crystal, symmetry, system, method, remark, result
Sr₄GeTe₅, I4/mmm, -, r²SCAN, -, mean electron mass 0.19 electron masses
NbMoPtAl₅, Pmm2, -, GGA-PBEsol, -, elastic Debye temperature 475.3 K
RbAgSi₂, P4/mmm, -, r²SCAN+D3(BJ), without LO-TO splitting, top optical phonon 700 cm⁻¹
AlPSiS, P3m1, -, PET-OMat-S+D3(BJ) (machine-learned potential), -, volume 20.3 Å³ per atom
LaPtTe, P-6m2, -, HSE, -, bulk modulus 94 GPa
Mg₂SeTe, I-42d, under biaxial strain of +2.4% in the (001) plane, GGA-PBEsol, -, "energy relative to the unstrained cell 3.528 meV/atom; mean in-plane stress, positive in tension 0.773 GPa"
Al4PAs2Sb, P-4m2, -, GGA-PBEsol, doubtful, static permittivity 11.9
CsNbO₃, R3m, -, LDA, without LO-TO splitting, top optical phonon 594 cm⁻¹